crystal; symmetry; method; density [g/cm³]; energy above competing phases [meV/atom]; cohesive energy [eV/atom]
monoclinic LiCuCdSiSe2S2; Pc, No. 7; r²SCAN+rVV10; 4.26; 18; 3.72